Computed values

- amorphous indium gallium zinc oxide with an atomic ratio of In:Ga:Zn = 2:3:1, O atom (bonded to 2 Ga and 1 Zn; 2.38 Å from the defect) at an O vacancy (charge 0; the missing O was bonded to 2 In and 1 Ga; nearest metals Ga at 1.5 Å, In at 2.4 Å, In at 2.5 Å, Zn at 2.9 Å and Ga at 2.9 Å): DFT (r2SCAN) (remark: not checked against measurements; a learned potential made the glass; with the core hole its sign may differ) initial-state O 1s binding-energy shift (relative to its element's mean in the defect-free film) -0.07 eV, initial-state O 1s binding-energy shift (relative to the same atom without the defect) -0.02 eV
- orthorhombic Hf0.5Zr0.5O2(100) slab supported on non-crystalline SiO2, Hf atom (bonded to 1 H at 2.02 Å and 7 O at 2.07 to 2.29 Å; bonded to the added H; 3.7 Å into the orthorhombic Hf0.5Zr0.5O2 from the interface) at interstitial H (charge -1; 4.2 Å into the orthorhombic Hf0.5Zr0.5O2 from the interface) in a stack: PBEsol ΔSCF on HSE06 geometries (remark: atoms' shifts narrowly missed their lab check; one small model of the interface; the alloy is an ordered stand-in; the frozen core made Hf's shifts 21% too large in test molecules) core-level Hf 4f binding-energy shift (relative to the mean line inside the orthorhombic Hf0.5Zr0.5O2 without the defect) -0.29 eV, initial-state part of the Hf 4f shift (relative to the mean line inside the orthorhombic Hf0.5Zr0.5O2 without the defect) -0.20 eV, final-state (screening) part of the Hf 4f shift (relative to the mean line inside the orthorhombic Hf0.5Zr0.5O2 without the defect) -0.09 eV
- clean m-HfO2(001), surface O atom (bonded to 2 Hf, and to B of the adsorbate; 0.1 Å above the adsorbate-free surface's top heavy atom; one of 2 alike) beside reacted BF3 (split into BF2 (on Hf and O) and F (on Hf)), surface coverage 0.95 nm⁻²: r2SCAN ΔSCF on r2SCAN+rVV10 geometries (remark: its lab check passed, but had no case like this; the surface is metastable, as it has a lower form; other products may be lower) core-level O 1s binding energy (from the vacuum level of the adsorbate-free surface, calibrated to one measured line) 536.73 eV, core-level O 1s binding-energy shift (relative to the substrate's own line) 0.68 eV, initial-state part of the O 1s shift (relative to the substrate's own line) -0.05 eV, final-state (screening) part of the O 1s shift (relative to the substrate's own line) 0.73 eV
- the gas-phase oxidative addition NbHCp2 + Si2H6 → NbH(SiH3)2Cp2: ωB97X-D3(BJ) Si-Si distance (broken bond, in the product) 4.25 Å, Si-Si Mayer bond order (broken bond, in the product) 0.00, Nb-Si distance (new bond in the product) 2.56 Å, Nb-Si Mayer bond order (new bond in the product) 0.90, Hirshfeld charge on the Nb in the product 0.36 e
- gas-phase dissociation InCl2(SMe)⁺ → InCl2 + SMe⁺ (rearranged): ωB97M-V//ωB97X-D3(BJ) (remark: not checked against measurements) dissociation energy at 0 K 1.46 eV
- gaseous nPrCHO, name: butanal: G0W0@ωB97X-D3(BJ)//ωB97X-D3(BJ) binding energy of occupied level 7 (counted from the highest, with levels of like energy grouped) 14.7 eV, binding energy of occupied level 8 (counted from the highest, with levels of like energy grouped) 15.7 eV, binding energy of occupied level 9 (counted from the highest, with levels of like energy grouped) 16.5 eV, binding energy of occupied level 10 (counted from the highest, with levels of like energy grouped) 16.6 eV, binding energy of occupied level 11 (counted from the highest, with levels of like energy grouped) 18.9 eV
- Lu2Ni2In (Cmmm, #65), in the setting with a < b: TASK (remark: not checked against measurements) ballistic conductance per area (across the (111) plane) 0.684 ×10¹⁵ S/m², ballistic conductance per area (mean over all planes) 0.569 ×10¹⁵ S/m²
- gaseous SiF3(iPr-amd), name: (N,N'-diisopropylacetamidinato)trifluorosilane: ωB97M-V//ωB97X-D3(BJ) (remark: the ion is at best metastable) root-mean-square radius of the extra electron's orbital in the relaxed anion 1.8 Å
- clean rhodium (111) surface, ordered monolayer of the carboxylic acid C13H23F3O2 (R-COOH → RCOO* + ½ H2, R = 12,12,12-trifluorododecyl), 1-molecule cell, 4.02 molecules/nm²: optB88-vdW on rev-vdW-DF2 geometries (remark: this kind of calculation missed its lab check; such changes were mostly too negative; noisy by about 0.05 eV) change in work function on coating -0.17 eV
- InAlP2 (P-4m2) with Be on 12.5% of the Al sites (1.4×10²¹ cm⁻³), ordered alloy, periodic array of neutral dopants, at the undoped r2SCAN lattice, no spin-orbit coupling: TASK on r2SCAN geometries (remark: not checked against measurements) dopant scattering potential for holes (rms matrix element times cell volume, between states 0.78 Å⁻¹ apart and 0.21 eV from the band edge) 36 eV Å³
- quartz-type GeO2, Mg_i defect: hybrid DFT (HSE06) (remark: a lower state may be missing; the host's gap may be too narrow; this method missed its lab check) transition level below conduction band (+2/0) 1.53 eV
- polar orthorhombic (Pca21) ZrO2 with La on 6.25% of the cation sites and Nb on 6.25% of the cation sites, (001) film at 0% biaxial strain, one quasi-random Zr28La2Nb2O64 cell, uniform polarization reversal through the tetragonal structure: DFT (r2SCAN) (remark: the same calculation in r2SCAN+rVV10 missed its lab check; real films switch at far lower fields) intrinsic coercive field from the path's steepest slope (forward) 6.9 MV/cm, intrinsic coercive field from the path's steepest slope (backward) 6.2 MV/cm